{"formula": "BaSrRuSnO6", "sg": "I-4", "xc": "MACE-MPA-0 (machine-learned potential)", "volume [Å³ per atom]": 14}
{"formula": "gallium antimonide-I", "xc": "r2SCAN+D4", "volume [Å³ per atom]": 28}